{"formula": "ordered In0.625Al0.375Sb", "sg": "Cm", "case": "neutral Sb interstitial, relative to the pure elements, supercell of 48 atoms", "xc": "DFT-LDA", "remark": "doubtful: it includes the strain energy of another functional's geometry", "formation enthalpy [eV]": 2.06}
{"formula": "Pb6S4SeTe", "sg": "Cm", "case": "neutral Pb monovacancy (next to 1 S, 2 Se and 2 Te), relative to the pure elements, supercell of 36 atoms", "xc": "r²SCAN+rVV10", "formation enthalpy [eV]": 2.17}